Simulation summary

crystal  system  theory  calculated minimum direct energy gap [eV]
Hf2Sn2S3Se5  2D sheet  HSE06 hybrid DFT  2.006